DFT results

| formula | symmetry | case | functional | result |
|---|---|---|---|---|
| Ga<sub>7</sub>NAs<sub>6</sub> | R3 | - | evGW0@PBEsol | calculated bandgap energy 1.0 eV |
| alpha-tin | Fd-3m | biaxially strained by +1% in the (111) plane | optB88-vdW | electronic DOS in a window of about ±0.2 eV centered on the Fermi energy 0.104 states/eV per atom; strain energy E<sub>s</sub> 1.645 meV atom⁻¹; mean in-plane stress σ<sub>∥</sub> (positive = tensile) 0.738 GPa |
| BaCaAg<sub>2</sub>Bi<sub>2</sub> | C2/m | - | PET-OMat-S (machine-learned potential) | cell volume per atom 31 Å³ per atom |
| Mg3ZnO4 | Pm-3m | at 20 GPa | SCAN+rVV10 | cell volume per atom 8 Å³ per atom |